First-principles data

- Mo4W4Ta, (100)-oriented slab, about 10 Å thick (on the ordered crystal's own axes), with Ti for the outermost Mo: DFT-HSE06 electronic DOS in a window of about ±0.2 eV centered on the Fermi energy 0.652 states/eV per atom
- tetragonal SnAg2Y2 (P4/mbm), (100) facet, 11.4 Å film: DFT-PBEsol specific surface energy 1.20 J m⁻²
- monoclinic Al6Co5 (C2/m), Sn(Al) (12-fold site), 1 in 18: DFT-r2SCAN lattice parameter a 6.887 Å, b 12.07 Å, lattice parameter c 4.012 Å, ⟨d⟩ from the doped site to its 12 NNs 2.695 Å, change in cell volume per atom 1.606 %
- orthorhombic ordered Ge0.75Si0.25 (Pmc21), (010) facet, 6.9 Å film, hydrogen-capped: DFT-HSE06 E_vac − E_VBM 4.84 eV
- CoAgCu (C2/m): DFT-PBEsol polycrystalline P-wave velocity 4.702 km/s, transverse wave speed cT in a polycrystalline solid 2.152 km/s, θD from the mean sound velocity 307.9 K
- tetragonal InPdMg5 (P4/mmm), Hg(In), 1 in 4: DFT-r2SCAN electronic DOS in a window of about ±0.4 eV centered on the Fermi energy 0.344 states/eV per atom
- hexagonal SnAu2Ba2As (P-6m2), (11-20) facet, 9.2 Å film: DFT-HSE06 calculated E_gap 0.00 eV
- trigonal Al2Cu3Pd4 (P-3m1), (10-11) facet, 9.9 Å film: DFT-HSE06 calculated E_gap 0.00 eV
- monoclinic Al5Au7 (C2/m), Si(Al) (12-fold site), 1 in 15: MS-B86bl (remark: doubtful: it includes the strain energy of another functional's geometry) ΔE_sub 1.22 eV
- L12 ZrPt3 (Pm-3m): WC electronic DOS in a window of about ±0.4 eV centered on the Fermi energy 0.316 states/eV per atom
- Rh2NiInC (P4/mmm): DFT-r2SCAN lattice parameter a 4.073 Å, lattice parameter c 3.888 Å, ρ_calc 10.07 g/cm^3, mean distance to the closest neighbouring atom 2.155 Å, mean nearest-neighbour (NN) distance of carbon for a coordination number of 6 2.006 Å
- orthorhombic SnTi3, (010) facet, 10.4 Å film: DFT-r2SCAN specific surface energy 1.68 J m⁻²
- triclinic Pt4NiCo3 (P1): DFT-HSE06 (remark: doubtful: it includes the strain energy of another functional's geometry) formation energy per atom -0.36 eV/atom
- hexagonal ordered Li3As0.5Sb0.5 (P-6m2): DFT-PBEsol (remark: without LO-TO splitting) highest-frequency Γ mode without LO–TO splitting 463 cm^-1
- monoclinic PtSn4S8Se2 (Cm), nanosheet, 1 layer: r2SCAN+D3(BJ) E_vac − E_VBM 6.43 eV
- monoclinic Sb3AsTe3 (C2/m), neutral V(Te) (site 1 of 3), 42-atom cell: rVV10 electronic DOS in a window of about ±0.4 eV centered on the Fermi energy 0.241 states/eV per atom
- orthorhombic SnSi5C3Ge3 (Pmm2), As(C) (site 1 of 3), 1 in 12: DFT-PBEsol ΔE_sub -0.49 eV
- hexagonal ZnBaSi (P63/mmc), (11-20) facet, 6.4 Å film: DFT-HSE06 E_vac − E_VBM 3.31 eV
- monoclinic strontium iron niobate (Sr2FeNbO6) (P21/c), neutral Sr(Nb), 40-atom cell: SCAN+rVV10 (remark: not the ground state) net spin magnetisation per cell 17 μB
- Ti5Sb3, (101)-oriented slab, about 7 Å thick, with Nb for the outermost Ti: DFT-r2SCAN electronic DOS in a window of about ±0.2 eV centered on the Fermi energy 0.810 states/eV per atom
- cubic In2Rh (Fm-3m), (111) facet, 7.2 Å film: HISS (remark: doubtful: it includes the strain energy of another functional's geometry) specific surface energy 1.00 J m⁻²
- Rb2NbO3F (I4mm): DFT-PBEsol hole effective mass (harmonic mean over directions) 1.649 m_0
- tetragonal Sn2GaCr12 (I4/m): SCAN (remark: doubtful: it includes the strain energy of another functional's geometry) formation energy per atom 0.12 eV/atom
- triclinic Al2In5SiSb6 (P1), far pair: PET-OMat-S (machine-learned potential) (remark: doubtful: the cells may differ in a second way, such as a distortion that only some of them made, so their differences needn't come from the stated change) pair binding energy (negative = bound) 0.165 eV
- CuMnBiSe3 (P21/m), (100) surface, 15.1 Å film: HISS (remark: not the ground state) E_vac − E_VBM 5.09 eV
- cubic MoV (Pm-3m): LDA (VWN) electronic DOS in a window of about ±0.2 eV centered on the Fermi energy 0.672 states/eV per atom, Fermi-surface average of vF 6.813 10⁵ m/s
- orthorhombic Mo2WTaGe4Si4 (Imm2): BLYP (remark: doubtful: it includes the strain energy of another functional's geometry) formation energy per atom 0.13 eV/atom
- orthorhombic Sn2Cu3Pd3 (Pmm2), neutral Pd(Cu) (site 1 of 2), 32-atom cell, from the pure elements: DFT-PBEsol defect formation energy -0.65 eV
- hexagonal GaSc4GeC2 (P-6m2), (11-20) facet, 4.9 Å film: DFT-HSE06 electronic DOS in a window of about ±0.2 eV centered on the Fermi energy 0.092 states/eV per atom
- Ta5Pd (P-1): DFT-r2SCAN electronic DOS in a window of about ±0.4 eV centered on the Fermi energy 0.723 states/eV per atom, arithmetic mean of the Voigt and Reuss shear moduli 70.67 GPa, Hill-averaged Young's modulus 190.7 GPa, Voigt-Reuss-Hill Poisson ratio ν_VRH 0.349, polycrystalline P-wave velocity 4.363 km/s, transverse wave speed cT in a polycrystalline solid 2.101 km/s
- geikielite (magnesium titanate) (R-3), (10-11) facet, 16.7 Å film: DFT-PBEsol electron affinity (EA) 2.81 eV
- orthorhombic IrLaCa2 (Pnma), (010) facet, 9.6 Å film: DFT-r2SCAN work function φ 2.62 eV